Si-Si scission by HF(aq) (Si model cluster: Si(OH)3-SiH3), 1 further explicit water, etchant at 1 mol/L, associative path by ωB97M-V/SMD//B3LYP-D4 (remark: this method missed its lab check) → gas-phase electronic energy term in the Gibbs free energy barrier ΔG‡ at 25 °C 131.3 kJ/mol, continuum solvation term of the activation Gibbs energy ΔG‡ at 25 °C -76.2 kJ/mol, ΔZPE‡ at 25 °C 1.3 kJ/mol, thermal correction to ΔH‡ at 25 °C (ZPE not included) 1.3 kJ/mol, entropic contribution (−TΔS‡) to the Gibbs free energy of activation at 25 °C 37.7 kJ/mol
aqueous cleavage of the Hf-O bond of Hf(OH)3-OY(OH)2(H2O) (a cluster model of doped or mixed HfO2) by water, 3 extra explicit H2O, pure water, hydrolysis reaction by ωB97M-V/SMD//B3LYP-D4 (remark: this method missed its lab check; the metal has fewer neighbors than in many solids, so may react far more easily than its film; the metal may hold too few waters; ωB97M-V's barriers on metals are below measured ones; forms with a further bridge, which can be much lower, were left out) → gas-phase electronic energy term in the Gibbs free energy barrier ΔG‡ at 25 °C 82.9 kJ/mol, continuum solvation term of the activation Gibbs energy ΔG‡ at 25 °C -30.6 kJ/mol, ΔZPE‡ at 25 °C 4.0 kJ/mol, thermal correction to ΔH‡ at 25 °C (ZPE not included) -4.9 kJ/mol, entropic contribution (−TΔS‡) to the Gibbs free energy of activation at 25 °C 10.3 kJ/mol
Ge–H bond scission by HF2⁻(aq) in the SiGe model cluster Ge(SiH3)F2–H, microsolvated by 3 extra waters, 1 mol/L etchant, associative route by ωB97M-V/SMD//B3LYP-D4 (remark: this method missed its lab check; ωB97M-V's barriers for Ge and SiGe are far above those from measured etch rates) → gas-phase electronic energy term in the Gibbs free energy barrier ΔG‡ at 25 °C 16.3 kJ/mol, continuum solvation term of the activation Gibbs energy ΔG‡ at 25 °C 27.6 kJ/mol, ΔZPE‡ at 25 °C 4.0 kJ/mol, thermal correction to ΔH‡ at 25 °C (ZPE not included) -1.2 kJ/mol, entropic contribution (−TΔS‡) to the Gibbs free energy of activation at 25 °C 57.1 kJ/mol
aqueous cleavage of the Si-Sb bond of SiH2(OH)-SbH2 (a cluster model of antimony-doped silicon) by HF, microsolvated by 3 extra waters, 1 mol/L etchant, associative route by ωB97M-V/SMD//B3LYP-D4 (remark: this method missed its lab check) → gas-phase electronic energy term in the Gibbs free energy barrier ΔG‡ at 25 °C 23.0 kJ/mol, continuum solvation term of the activation Gibbs energy ΔG‡ at 25 °C -21.8 kJ/mol, ΔZPE‡ at 25 °C 3.2 kJ/mol, thermal correction to ΔH‡ at 25 °C (ZPE not included) -1.4 kJ/mol, entropic contribution (−TΔS‡) to the Gibbs free energy of activation at 25 °C 52.7 kJ/mol
aqueous cleavage of the B-O bond of B(OH)2-OPO(OH)2 (a cluster model of borophosphosilicate glass) by HF with H3O⁺, 3 additional explicit water molecules, 1 M preassociated etchant, associative pathway by ωB97M-V/SMD//B3LYP-D4 (remark: this method missed its lab check) → gas-phase electronic energy term in the Gibbs free energy barrier ΔG‡ at 25 °C -34.9 kJ/mol, continuum solvation term of the activation Gibbs energy ΔG‡ at 25 °C -7.7 kJ/mol, ΔZPE‡ at 25 °C 16.4 kJ/mol, thermal correction to ΔH‡ at 25 °C (ZPE not included) -2.0 kJ/mol, entropic contribution (−TΔS‡) to the Gibbs free energy of activation at 25 °C 59.8 kJ/mol
aqueous cleavage of the Si-O bond of Si((CH2)3NH2)(OH)2-OSiH3 (a cluster model of a low-k film or a silane's monolayer) by HF2⁻, microsolvated by 3 extra waters, 1 mol/L etchant, associative route by ωB97M-V/SMD//B3LYP-D4 (remark: this method missed its lab check) → gas-phase electronic energy term in the Gibbs free energy barrier ΔG‡ at 25 °C -10.9 kJ/mol, continuum solvation term of the activation Gibbs energy ΔG‡ at 25 °C 61.5 kJ/mol, ΔZPE‡ at 25 °C -2.2 kJ/mol, thermal correction to ΔH‡ at 25 °C (ZPE not included) -1.8 kJ/mol, entropic contribution (−TΔS‡) to the Gibbs free energy of activation at 25 °C 5.0 kJ/mol
HF-mediated Si–Sn bond scission in the SiGeSn model cluster SiH3-SnH3 in water, microsolvated by 3 extra waters, 1 mol/L etchant, associative route by ωB97M-V/SMD//B3LYP-D4 (remark: this method missed its lab check; rough, as its top isn't a saddle) → gas-phase electronic energy term in the Gibbs free energy barrier ΔG‡ at 25 °C 281.4 kJ/mol, continuum solvation term of the activation Gibbs energy ΔG‡ at 25 °C -239.2 kJ/mol, ΔZPE‡ at 25 °C 0.5 kJ/mol, thermal correction to ΔH‡ at 25 °C (ZPE not included) 4.9 kJ/mol, entropic contribution (−TΔS‡) to the Gibbs free energy of activation at 25 °C 30.3 kJ/mol
Si–H bond scission by OH⁻(aq) in the SiGe model cluster Si(GeH3)3–H, microsolvated by 3 extra waters, 1 mol/L etchant, associative route by ωB97M-V/SMD//B3LYP-D4 (remark: this method missed its lab check) → gas-phase electronic energy term in the Gibbs free energy barrier ΔG‡ at 25 °C -58.8 kJ/mol, continuum solvation term of the activation Gibbs energy ΔG‡ at 25 °C 74.7 kJ/mol, ΔZPE‡ at 25 °C 4.5 kJ/mol, thermal correction to ΔH‡ at 25 °C (ZPE not included) -2.1 kJ/mol, entropic contribution (−TΔS‡) to the Gibbs free energy of activation at 25 °C 60.2 kJ/mol
aqueous oxidation of the Ge-Ge bond of Ge(SiH3)2(OH)-GeH3 (a cluster model of SiGe) by HO2⁻, concerted oxidation with 3 additional explicit waters, etchant concentration 1 mol L⁻¹ by ωB97M-V/SMD//B3LYP-D4 (remark: this method missed its lab check; ωB97M-V's barriers for Ge and SiGe are far above those from measured etch rates) → gas-phase electronic energy term in the Gibbs free energy barrier ΔG‡ at 25 °C -67.9 kJ/mol, continuum solvation term of the activation Gibbs energy ΔG‡ at 25 °C 90.8 kJ/mol, ΔZPE‡ at 25 °C 3.5 kJ/mol, thermal correction to ΔH‡ at 25 °C (ZPE not included) 1.5 kJ/mol, entropic contribution (−TΔS‡) to the Gibbs free energy of activation at 25 °C 51.7 kJ/mol
the aqueous cleavage of the Ge-O bond of GeH2(GeH3)-OH (a cluster model of germanium) by H2O2 (keeping its O-O bond), 3 further explicit waters, etchant at 1 mol/L, associative path by ωB97M-V/SMD//B3LYP-D4 (remark: this method missed its lab check) → gas-phase electronic energy term in the Gibbs free energy barrier ΔG‡ at 25 °C 10.6 kJ/mol, continuum solvation term of the activation Gibbs energy ΔG‡ at 25 °C 32.5 kJ/mol, ΔZPE‡ at 25 °C 0.6 kJ/mol, thermal correction to ΔH‡ at 25 °C (ZPE not included) -2.6 kJ/mol, entropic contribution (−TΔS‡) to the Gibbs free energy of activation at 25 °C 57.4 kJ/mol
the aqueous cleavage of the Zn-O bond of Zn(OH)(H2O)2-OZn(OH)(H2O)2 (a cluster model of an oxide of In, Ga, Zn or Sn, such as IGZO or ITO) by H2SO4, 3 further explicit waters, etchant at 1 mol/L, its parts already together, a path on which the metal first binds the new group by ωB97M-V/SMD//B3LYP-D4 (remark: this method missed its lab check; the metal has fewer neighbors than in many solids, so may react far more easily than its film; the metal may hold too few waters; ωB97M-V's barriers on metals are below measured ones; forms with a further bridge, which can be much lower, were left out) → gas-phase electronic energy term in the Gibbs free energy barrier ΔG‡ at 25 °C 35.7 kJ/mol, continuum solvation term of the activation Gibbs energy ΔG‡ at 25 °C 7.2 kJ/mol, ΔZPE‡ at 25 °C -6.4 kJ/mol, thermal correction to ΔH‡ at 25 °C (ZPE not included) -2.1 kJ/mol, entropic contribution (−TΔS‡) to the Gibbs free energy of activation at 25 °C 4.0 kJ/mol
the aqueous cleavage of the Ga-O bond of Ga(OH)2(H2O)-OGa(OH)2(H2O) (a cluster model of Ga2O3) by H2PO4⁻, 3 further explicit waters, etchant at 1 mol/L, a path on which the metal first binds the new group by ωB97M-V/SMD//B3LYP-D4 (remark: this method missed its lab check; the metal has fewer neighbors than in many solids, so may react far more easily than its film; the metal may hold too few waters; ωB97M-V's barriers on metals are below measured ones; forms with a further bridge, which can be much lower, were left out) → gas-phase electronic energy term in the Gibbs free energy barrier ΔG‡ at 25 °C 30.0 kJ/mol, continuum solvation term of the activation Gibbs energy ΔG‡ at 25 °C -9.9 kJ/mol, ΔZPE‡ at 25 °C -1.0 kJ/mol, thermal correction to ΔH‡ at 25 °C (ZPE not included) -2.9 kJ/mol, entropic contribution (−TΔS‡) to the Gibbs free energy of activation at 25 °C 5.9 kJ/mol
Si–Si bond scission by OH⁻ in water for the silicon model cluster SiH2(OH)–Si(OH)3, microsolvated by 3 extra waters, 1 mol/L etchant, associative route by ωB97M-V/SMD//B3LYP-D4 (remark: this method missed its lab check) → gas-phase electronic energy term in the Gibbs free energy barrier ΔG‡ at 25 °C 42.5 kJ/mol, continuum solvation term of the activation Gibbs energy ΔG‡ at 25 °C 12.9 kJ/mol, ΔZPE‡ at 25 °C -4.0 kJ/mol, thermal correction to ΔH‡ at 25 °C (ZPE not included) 1.6 kJ/mol, entropic contribution (−TΔS‡) to the Gibbs free energy of activation at 25 °C -6.9 kJ/mol
aqueous cleavage of the Si-N bond of Si(OH)2-NH in the ring Si(OH)2NH(SiH2NH)3 (a cluster model of silicon nitride) by water, in neat water with 3 additional explicit waters, associative route by ωB97M-V/SMD//B3LYP-D4 (remark: this method missed its lab check; a lower path may exist; ωB97M-V's Si-N barriers are far below those from measured etch rates) → gas-phase electronic energy term in the Gibbs free energy barrier ΔG‡ at 25 °C 26.6 kJ/mol, continuum solvation term of the activation Gibbs energy ΔG‡ at 25 °C -3.4 kJ/mol, ΔZPE‡ at 25 °C 7.6 kJ/mol, thermal correction to ΔH‡ at 25 °C (ZPE not included) -9.1 kJ/mol, entropic contribution (−TΔS‡) to the Gibbs free energy of activation at 25 °C 65.6 kJ/mol
HF-mediated Al–O bond scission in the Al2O3 model cluster AlF2(H2O)-OAl(OH)2(H2O) in water, with 3 extra explicit water molecules and 1 M etchant, route where the new group first attaches to the metal by ωB97M-V/SMD//B3LYP-D4 (remark: this method missed its lab check; the metal has fewer neighbors than in many solids, so may react far more easily than its film; the metal may hold too few waters; ωB97M-V's barriers on metals are below measured ones; forms with a further bridge, which can be much lower, were left out) → gas-phase electronic energy term in the Gibbs free energy barrier ΔG‡ at 25 °C 50.2 kJ/mol, continuum solvation term of the activation Gibbs energy ΔG‡ at 25 °C -28.5 kJ/mol, ΔZPE‡ at 25 °C 0.3 kJ/mol, thermal correction to ΔH‡ at 25 °C (ZPE not included) -3.7 kJ/mol, entropic contribution (−TΔS‡) to the Gibbs free energy of activation at 25 °C 8.3 kJ/mol
breaking of the Si-C bond by H2O attack on Si(OSiH3)2(OH)-CH3 (a molecular model of low-k organosilicate) in aqueous media, in neat water with 3 additional explicit waters, associative route by ωB97M-V/SMD//B3LYP-D4 (remark: this method missed its lab check) → gas-phase electronic energy term in the Gibbs free energy barrier ΔG‡ at 25 °C 140.6 kJ/mol, continuum solvation term of the activation Gibbs energy ΔG‡ at 25 °C 6.5 kJ/mol, ΔZPE‡ at 25 °C 4.5 kJ/mol, thermal correction to ΔH‡ at 25 °C (ZPE not included) -6.4 kJ/mol, entropic contribution (−TΔS‡) to the Gibbs free energy of activation at 25 °C 60.7 kJ/mol